Computed values

amorphous In-Ga-Zn oxide (In:Ga:Zn = 2:1:3), O atom (bonded to 1 In and 2 Zn; 3.48 Å from the defect) at an O vacancy holding one H (charge +1; as H on metal; the missing O was bonded to 3 In; nearest metals In at 2.1 Å, In at 2.2 Å, In at 2.6 Å, Ga at 2.7 Å and Ga at 3.2 Å) by r2SCAN (remark: not checked against measurements; a learned potential made the glass; without the cell's charged background, about 0.2 eV higher per unit of positive charge; with the core hole its sign may differ) => O 1s BE shift (initial state only) vs. mean O BE of the defect-free film -0.17 eV, O 1s binding energy shift in the initial-state approximation, relative to the same atom without the defect 0.16 eV
ZnI* → Zn* + I* on Mo(110) by rev-vdW-DF2 => Zn-I bond length in the transition state (breaking bond) 3.47 Å, ν_imag of the transition state (magnitude, slab frozen) 29 cm-1, q_ads(TS), net Bader charge -0.41 e, E_ZPE(TS) − E_ZPE(IS) 0.00 eV
gallia [C2/m, no. 12], β-Ga2O3 structure, b < c < a, β = 104°, uniaxial strain perpendicular to (010), in-plane lattice parameters fixed by PBEsol => Cauchy stress at 1.2% tensile strain 3.87 GPa, Cauchy stress at 3% tensile strain 9.16 GPa, Cauchy stress at 6% tensile strain 16.7 GPa
polar orthorhombic (Pca21) ZrO2 with Be on 3.12% of the cation sites and compensating vacancies on 1.56% of the O sites, (111) film at -2% biaxial strain, one quasi-random Zr31BeO63 cell, uniform polarization reversal through the tetragonal structure by HSE06 on r2SCAN+rVV10 geometries => calculated band gap (at the transition state) 5.50 eV
SiO2(101) (α-cristobalite, 4.9 single silanols/nm²), band of the Si-O stretch of OH bonded to Si (mixed with the motion of the slab's own bonds; bend of OH bonded to Si; the higher in wavenumber of 2 such; 2 modes per cell) at the reacting site before the step O-MoCl4* + SiH4 → O-MoHCl3* + SiH3Cl (earlier: MoCl5 binds at O-H and loses Cl as HCl), 1.6 nm² surface cell by rev-vdW-DF2 => bond length averaged over the stretching bonds 1.637 Å
SiH3Br surface species on tetragonal MoSi2(110) with Mo and Si in the outermost layer by RPBE//rev-vdW-DF2 (remark: the same calculation in rev-vdW-DF2 missed its lab check on binding energies) => ΔG_ads (harmonic approximation, 200 °C, 10 Pa) 0.35 eV, ΔG_ads (harmonic approximation, 300 °C, 10 Pa) 0.60 eV, ΔG_ads (harmonic approximation, 400 °C, 10 Pa) 0.84 eV
β-Si3N4(0001) surface with 6.0 NH2 and 6.0 NH groups per nm², W atom (in C8H20N3W; bonded to 3 N, and to N of the surface) of the adsorbed product of the step N-W(NtBu)2(NMe2)* + NH3 → N-W(NtBu)2(NH2)* + HNMe2 (earlier: W(NtBu)2(NMe2)2 binds at N-H and loses NMe2 as HNMe2), θ = 0.67 nm⁻² by r2SCAN ΔSCF on r2SCAN+rVV10 geometries (remark: not checked against measurements; the product may have lower forms; less sure for a transition metal in a compound) => core-level W 4f7/2 binding-energy shift (relative to W bonded to 4 N in gaseous W(NtBu)2(NMe2)2) -0.67 eV, initial-state part of the W 4f7/2 shift (relative to W bonded to 4 N in gaseous W(NtBu)2(NMe2)2) 0.05 eV, final-state (screening) part of the W 4f7/2 shift (relative to W bonded to 4 N in gaseous W(NtBu)2(NMe2)2) -0.72 eV
the second transition state in the aqueous cleavage of the Ge-Ge bond of GeH(OH)2-GeH3 (a cluster model of germanium) by acid hydrolysis with H3O⁺, 3 further explicit waters, etchant at 1 mol/L, direct path with no adduct; at this point: 2 H transfers by ωB97M-V/SMD//B3LYP-D4 => IAO partial charge of the central Ge 1.53 e, leaving-germanium IAO charge -0.30 e
α-Al2O3 [R-3c], Ga on Al's site next to La on Al's site, charge +1, spin 1/2, about C1 symmetry, nucleus: Al with 6 O at 1.79 to 2.04 Å, 2.0 Å from the atom with the most spin by DD-PBE0 on HSE06 geometries (remark: the isotropic part lacks core polarization) => a_iso(²⁷Al) -13.2 MHz, ²⁷Al dipolar hyperfine coupling b (A∥ = a_iso + 2b) 0.63 MHz
interstitial C near the interface of nitrided SiO2 on 4H-SiC(11-20), 0.9 Å into the amorphous SiO2 from interface 2, bonded to 1 N at charge +2, bonded to 1 H + 1 O + 2 Si at charge -2 by r2SCAN (remark: one site in one model; the same calculation in HSE06 missed its lab check) => Hubbard U of the defect level, U_eff, with q = +1 as the middle charge state 0.44 eV
gas-phase ion-pair formation e⁻ + GaBr3(NCMe) → GaBr2(NCMe)⁺ + Br⁻ + e⁻, NCMe: acetonitrile by CCSD(T)//ωB97X-D3(BJ) (remark: not checked against measurements) => minimum energy thermochemically required for the reaction at 0 K 6.73 eV
zinc-blende gallium monoarsenide, substitutional W impurity at the Ga site, charge +1, spin 1, about Td symmetry, nucleus: As with 4 Ga at 2.45 to 2.46 Å, 4.72 Å from the atom with the most spin, mean of 12 alike by HSE06 (remark: the isotropic part lacks core polarization; in a test radical the isotropic part was over 25% off the all-electron value) => ⁷⁵As hyperfine principal component A1 (ordered by increasing magnitude) 1.45 MHz, ⁷⁵As hyperfine principal component A2 (ordered by magnitude) 2.16 MHz, ⁷⁵As hyperfine principal component Azz (largest in magnitude) 2.99 MHz
aqueous half-reaction [VOF(OH)2] + H2O + e⁻ ⇌ [VOF(OH)2(H2O)]⁻ by ωB97M-V/C-PCM//B3LYP-D4 with no outer waters and a literature proton hydration energy (remark: the same calculation in ωB97M-V/SMD missed its lab check) => standard reduction potential vs. SHE 0.48 V
a shorted capacitor of tetragonal (P4mm) BaTiO3 (001) between Pt(001) electrodes, 17 cation planes thick, ending in TiO2, fcc Pt strained to fit the film, abrupt single-domain model, with Nb in place of all the outermost cations at its top interface, polarized toward the top interface, planes counted from the interface that the polarization points away from by r2SCAN+rVV10 (remark: not checked against measurements) => Bader charge averaged over the cations in cation plane 13 2.28 e, Bader charge averaged over the cations in cation plane 14 1.56 e, Bader charge averaged over the cations in cation plane 15 2.28 e, Bader charge averaged over the cations in cation plane 16 1.58 e, Bader charge averaged over the cations in cation plane 17 2.57 e
Ru [P63/mmc], Ti-F pair (Ti on Ru's site and F off-centre on a vacant Ru site), 96-site supercell, 3.44 Å apart, on lattice sites 3.79 Å apart, sharing 2 host neighbours, F beside 3 Ru by r2SCAN => relaxation volume change ΔV_rel on pairing -0.1 Å3, max. displacement of a matrix atom 0.06 Å, q_Bader(Ti) 1.42 e, minimum Ti-Ru distance 2.65 Å, distance of the titanium atom from its nominal lattice position 0.01 Å, q_Bader(F) -0.68 e
isolated Ir_ad on Ag(111) (biaxial tension, ε = 3%) by transition-state theory on r2SCAN+rVV10 (remark: not checked against measurements; functionals disagree on its spin; only a scale, as the barrier is under 3 kT) => rate constant k_hop(25 °C) per path, easiest direction 5.4e+11 s⁻¹, rate constant k_hop(100 °C) per path, easiest direction 6.8e+11 s⁻¹, rate constant k_hop(250 °C) per path, easiest direction 8.9e+11 s⁻¹, rate constant k_hop(400 °C) per path, easiest direction 1e+12 s⁻¹